RPBE predicts that N at the Σ17 (530)[001] symmetric tilt grain boundary in bcc W (one solute atom per 0.88 nm²) (remark: the same calculation in r2SCAN missed its lab check) has a solute trapping energy at the most stable trap site relative to an interstitial site in bulk W, negative if trapped of -2.37 eV.